| Formula | Case | Method | Remark | Result |
|---|---|---|---|---|
| F_O in amorphous In-Ga-Zn-O (In:Ga:Zn = 3:1:1) | at an O site originally bonded to In at 2.10 Å, In at 2.18 Å, In at 2.23 Å, In at 2.40 Å | DD-PBE0 | a learned potential made the glass; not checked against measurements; one site in one model | E_CBM - E(+/-) -0.92 eV |
| self-trapped holes (peroxide, charge state +2) in amorphous Ga-Zn-O (Ga:Zn = 1:2) | on atoms within a few Å of an O site at the top of the valence band, originally bonded to Ga at 1.82 Å, Zn at 1.90 Å, Zn at 1.92 Å | HSE06 | a learned potential made the glass; not checked against measurements, and a related check on crystals missed; one site in one model | E_CBM - E(2+/0) 1.91 eV; E(2+/0) - E_VBM 0.85 eV |
| O_i in a-Ga-Zn-O (Ga:Zn = 5:1) | at a site where it rests at charge 0 as a peroxide ion, with O bonded to Ga at 1.87 Å, and O bonded to Ga at 1.87 Å, Ga at 2.11 Å | DD-PBE0 | a learned potential made the glass; not checked against measurements, and a related check on crystals missed; a single hole may be bound too weakly; one site in one model; includes a lasting rearrangement of the glass | E_CBM - E(0/-) 2.00 eV; E_CBM - E(-/2-) 2.82 eV; E(0/-) - E_VBM 2.95 eV; E(-/2-) - E_VBM 2.13 eV |
| peroxide O-O bond arising from self-trapping of holes (net charge +2) in low-density InGaZnO₄ glass (ρ = 4.75 g·cm⁻³) | on atoms within a few Å of an O site at the top of the valence band, originally bonded to Zn at 1.92 Å, Zn at 1.94 Å, In at 2.12 Å | DD-PBE0 | a learned potential made the glass; not checked against measurements, and a related check on crystals missed; one site in one model; includes a lasting rearrangement of the glass | E_CBM - E(2+/0) 2.37 eV; E(2+/0) - E_VBM 1.72 eV |
| one N atom replacing one O atom in amorphous In-Zn oxide (In:Zn atomic ratio 1:1) | at an O site originally bonded to Zn at 1.95 Å, In at 2.07 Å, Zn at 2.08 Å, In at 2.14 Å | HISS | a learned potential made the glass; not checked against measurements, and a related check on crystals missed; one site in one model | E_CBM - E(+/-) 1.52 eV; E(+/-) - E_VBM 1.31 eV |
| free-standing ML h-BN containing the Ge_B–H adatom complex | - | r2SCAN+rVV10 + spin-orbit coupling | the conduction band edge is a weakly bound state; such values missed their lab check | E_CBM - E(+/0) 6.15 eV; E_CBM - E(0/-) 0.07 eV |
| peroxide O-O bond arising from self-trapping of holes (net charge +2) in amorphous In-Ga-Zn-O with [In]:[Ga]:[Zn] = 10:1:1 | on atoms within a few Å of an O site at the top of the valence band, originally bonded to Zn at 1.91 Å, In at 2.09 Å, In at 2.11 Å | HSE06 | a learned potential made the glass; not checked against measurements, and a related check on crystals missed; one site in one model | E_CBM - E(2+/0) 1.12 eV; E(2+/0) - E_VBM 0.89 eV |
| Cl_O in amorphous In-Ga-Zn-O (In:Ga:Zn = 5:1:6) | mean over sites | HISS | a learned potential made the glass; not checked against measurements; some sites trap no further electrons; some of its traps are shallow in r2SCAN, and may ionise in a larger cell | E_CBM - E(+/-) -0.68 eV |